MS2 run on Ba2Sc2O5 in P4/mmm, no. 123, under 9 GPa pressure finished: average electron effective mass = 0.70 mₑ
rev-vdW-DF2 run on C5N4 in R3c, no. 161 (remark: doubtful) finished: average electron effective mass = 2.35 mₑ
DFT (r2SCAN) run on CsCrTe2 in R3m, no. 160, (0001) in-plane biaxial strain of -1% finished: average electron effective mass = 0.36 mₑ
HSE06+D3(BJ) run on C12H16CdN2O8 in C2/m, at 3 GPa finished: average electron effective mass = 1.69 mₑ
DFT-PBEsol run on lead metaniobate in Pmma, no. 51 finished: average electron effective mass = 0.64 mₑ
rSCAN run on RbBrCl2 in R-3m, no. 166, (0001) in-plane biaxial strain of +2% finished: average electron effective mass = 1.06 mₑ
DFT-PBEsol run on Li2TlAsS4 in I-42m, no. 121, under biaxial strain of +1.5% in the (100) plane, other dimensions fixed finished: average electron effective mass = 1.65 mₑ
r²SCAN+rVV10 run on carbon dioxide in R-3c, no. 167 finished: average electron effective mass = 0.70 mₑ
DFT (LDA) run on NaGaS2 in I-42d, no. 122 finished: average electron effective mass = 0.26 mₑ
rSCAN run on Mg2Al2S3Te2 in P-3m1, no. 164 finished: average electron effective mass = 0.34 mₑ
DFT-PBEsol run on Ca6W2N6O in R-3, at 9 GPa finished: average electron effective mass = 1.20 mₑ
hybrid DFT (HSE06) run on Ba2PbTe3 in P-3m1, no. 164 finished: average electron effective mass = 0.27 mₑ
DFT-PBEsol run on AgAlSiTe2Se2 in P1, no. 1 finished: average electron effective mass = 0.61 mₑ
DFT (r2SCAN) run on ordered Cs0.5Li0.5Sn2Cl5 in I422, no. 97 (remark: doubtful) finished: average electron effective mass = 0.55 mₑ
DFT (LDA) run on CaAgAsS4 in C2 finished: average electron effective mass = 1.31 mₑ
HISS+SOC run on AlPSSe3 in P1 finished: average electron effective mass = 0.66 mₑ